formula  functional  remark  thermochemical threshold energy at 0 K [eV]
the gas-phase dissociative ionization e⁻ + CrCp(OH) → CrCp + OH⁺ + 2 e⁻  B2GP-PLYP-D3(BJ)//ωB97X-D3(BJ)  not checked against measurements  17.34
the gas-phase dissociative electron attachment e⁻ + Ti(NEt2)4 → Ti(NEt2)3 + NEt2⁻  r2SCAN-D4//ωB97X-D3(BJ)  not checked against measurements  2.61
the gas-phase dissociative ionization e⁻ + BMe3(PMe3) → BMe3⁺ + PMe3 + 2 e⁻  CCSD(T)//ωB97X-D3(BJ)  not checked against measurements  10.69
gas-phase dissociative electron attachment e⁻ + ZnMe(SiCl3) → ZnMe + SiCl3⁻  CCSD(T)//ωB97X-D3(BJ)  not checked against measurements  0.28